Calculated properties

According to HSE06-D3(BJ)//r²SCAN+rVV10, the reaction O-H* + WCl5 → O-WCl4* + HCl at a full inhibitor layer of bis(dimethylamino)dimethylsilane (bound by SiMe2(NMe2)2 + H* → SiC4H12N* + C2H7N; 1.8 per nm²) on amorphous Al2O3 with 7.2 OH/nm² (1.11 nm² cell) (remark: not checked against measurements; one patch of a glass that a learned potential made; the slab has a lower form; the top may be a constrained point on the way into the layer) has an E_TS relative to the separated reactants of -0.55 eV and an E_TS(inhibited) − E_TS(uninhibited), each at its best site of 0.99 eV. At the HSE06-D3(BJ)//r²SCAN+rVV10 level, the reaction Mo(CO)6 → Mo(CO)5* + CO at a full inhibitor layer of bis(dimethylamino)dimethylsilane (bound by SiMe2(NMe2)2 + H* → SiC4H12N* + C2H7N; 2.1 per nm²), less one molecule per cell, on amorphous SiO2 with 4.1 OH/nm² (1.45 nm² cell) (remark: not checked against measurements; one patch of a glass that a learned potential made; the reference layer relaxed to a lower form; the slab has a lower form) shows an E_TS relative to the separated reactants of 0.77 eV, an E_a from the adsorbed state of 1.46 eV, an E_TS(inhibited) − E_TS(uninhibited), each at its best site of 0.52 eV, a reaction energy with the products still adsorbed, referenced to the separated reactants of 0.61 eV and a reaction energy including product desorption, relative to the separated reactants of 0.81 eV. According to r²SCAN+rVV10, the reaction [C6H5N]H* + Hf(NMe2)4 → [C6H5N]Hf(NMe2)3* + HNMe2 (Hf(NMe2)4 = tetrakis(dimethylamido)hafnium) at a full inhibitor layer of aniline (bound by aniline + OH* → C6H6N* + H2O; 4.2 per nm²) on amorphous HfO2 with 6.7 OH/nm² (1.19 nm² cell) (remark: not checked against measurements; a higher saddle may lie on the way; an unconfirmed saddle; one patch of a glass that a learned potential made) has an E_TS relative to the separated reactants of 1.00 eV and an E_a from the adsorbed state of 1.72 eV. At the ωB97M-V//r²SCAN+rVV10 with a CCSD(T) cluster correction level, the reaction MoO2Br* + H2 → MoHO2* + HBr on β-Si3N4(0001) with 6.0 OH and 6.0 NH per nm², carrying the product of O-H* + MoO2Br2 → O-MoO2Br* + HBr (1.50 nm² cell) (remark: not checked against measurements; the reference surface relaxed to a lower form; the slab has a lower form) shows an E_TS relative to the separated reactants of 1.41 eV and a reaction energy with the products still adsorbed, referenced to the separated reactants of 0.99 eV. According to rev-vdW-DF2//r²SCAN+rVV10, the reaction HfCl4 → HfCl3* + Cl* at a full inhibitor layer of trimethylamine (bound by NMe3 → C3H8N* + ½ H2; 3.4 per nm²) on bare W(110) (1.48 nm² cell) (remark: not checked against measurements; the inhibitors move aside, over an unknown barrier; the top may be a constrained point on the way into the layer) has an E_TS relative to the separated reactants of -0.09 eV and an E_TS(inhibited) − E_TS(uninhibited), each at its best site of 2.53 eV. At the r²SCAN+rVV10 level, the reaction Ru(tmm)(CO)3 → C7H5O3Ru* + H* (by C-H scission; Ru(tmm)(CO)3 = tricarbonyl(trimethylenemethane)ruthenium) at a full inhibitor layer of benzaldehyde (bound by benzaldehyde → C7H5O* + ½ H2; 2.5 per nm²) on Ru (0001), bare (1.57 nm² cell) (remark: not checked against measurements; the inhibitors move aside, over an unknown barrier) shows an E_TS relative to the separated reactants of 1.35 eV, an E_a from the adsorbed state of 2.11 eV, an E_TS(inhibited) − E_TS(uninhibited), each at its best site of 4.99 eV and a reaction energy with the products still adsorbed, referenced to the separated reactants of 0.66 eV. At the r²SCAN+rVV10 level, the reaction [C2H5O]* + Mo(NtBu)2(NMe2)2 → NMe2* + [C2H5O]Mo(NtBu)2(NMe2) (Mo(NtBu)2(NMe2)2 = bis(tert-butylimido)bis(dimethylamido)molybdenum) at a full inhibitor layer of ethanol (bound by EtOH → C2H5O* + ½ H2; 6.7 per nm²) on bare TiN(100) (1.78 nm² cell) (remark: not checked against measurements; from a constrained structure, not a true saddle) shows an E_TS relative to the separated reactants of 4.00 eV and an E_a from the adsorbed state of 4.65 eV. At the r²SCAN+rVV10 level, the reaction Ru(tmm)(CO)3 → Ru(tmm)(CO)2* + CO* (Ru(tmm)(CO)3 = tricarbonyl(trimethylenemethane)ruthenium) at a full inhibitor layer of acetic acid (bound by AcOH → C2H3O* + O* + ½ H2; 3.9 per nm²), less one molecule per cell, on Mo (110), bare (1.54 nm² cell) (remark: not checked against measurements; from a constrained structure, not a true saddle; the inhibitors move aside, over an unknown barrier; the top may be a constrained point on the way into the layer) shows an E_TS relative to the separated reactants of 0.74 eV and an E_TS(inhibited) − E_TS(uninhibited), each at its best site of 6.09 eV. According to r²SCAN+rVV10, the reaction [CHO2]* + HfCp(NMe2)3 → NMe2* + [CHO2]Hf(C5H5)(NMe2)2* (HfCp(NMe2)3 = (cyclopentadienyl)tris(dimethylamido)hafnium) at a full inhibitor layer of HCOOH (bound by HCOOH → CHO2* + ½ H2; 6.7 per nm²), less one molecule per cell, on bare Cu(111) (1.48 nm² cell) (remark: not checked against measurements; an unconfirmed saddle) has an E_TS relative to the separated reactants of -0.55 eV and an E_a from the adsorbed state of 0.42 eV.